Calculated properties

DFT-LDA run on L1₂-ordered AgPt3, uniaxial ε_[110] = +1%, ε⊥ = 0 finished: mean magnitude of the group velocity on the Fermi surface = 4.121 10⁵ m/s